compound & space group & case & method & remark & result \\
\hline
BaNi12B6 & R-3m & r2SCAN structure & r2SCAN with spin–orbit coupling + Boltzmann transport with a constant mean free path & the same calculation in r2SCAN missed its lab check; a component's sign depends on the scattering that is assumed & ordinary weak-field Hall coefficient at 295 K (negative if electron-like) (field along a) -1.68 ×10⁻¹⁰ m³/C; ordinary weak-field Hall coefficient at 295 K (negative if electron-like) (field along c) 0.613 ×10⁻¹⁰ m³/C; ordinary weak-field Hall coefficient at 295 K (negative if electron-like) (averaged over directions) -0.912 ×10⁻¹⁰ m³/C \\
amorphous Si3N4 with 4.3 NH2 and 4.3 NH per nm² & - & reaction [C2F3O2]* + HfCl4 → Cl* + [C2F3O2]HfCl3 at a full inhibitor layer of CF3COOH (bound by CF3COOH + NH2* → C2O2F3* + NH3; 3.4 per nm²), 1.16 nm² cell, gas at 10 Pa & transition-state theory on r2SCAN+rVV10 & not checked against measurements; its edge-sharing tetrahedra may be unusually reactive; one patch of a glass that a learned potential made; the slab has a lower form; with estimated vibrations & log10 of the net rate per site in s⁻¹, ignoring competing reactions (150 °C) -13.4; log10 of the net rate per site in s⁻¹, ignoring competing reactions (250 °C) -11.2; log10 of the net rate per site in s⁻¹, ignoring competing reactions (350 °C) -9.7 \\
the reaction 5 Al(C2H5)3(g) + 2 Ni(CH2CHCH2)2(g) → Ni2Al3(s) + 2 Al(CH2CHCH2)(C2H5)2(g) + 11 C2H4(g) + 3 C2H2(g) + 15/2 H2(g) & - & - & ωB97M(2) with measured sublimation enthalpies and rev-vdW-DF2's formation energy of the solid & the same calculation in ωB97M-V missed its lab check & reaction enthalpy at 298 K 12.85 eV \\
SiH$_{3}$CH$_{2}$CHCH$_{2}$ dissociation into CH$_{2}$CHCH$_{2}$ and SiH$_{3}$ on the Si-terminated (011) surface of IrSi (lattice axes b < a < c) & - & - & optB88-vdW//rev-vdW-DF2 & the same calculation in rev-vdW-DF2 missed its lab check; it probably has a faster way to split & energy of the transition state relative to the gas-phase reactant 0.23 eV \\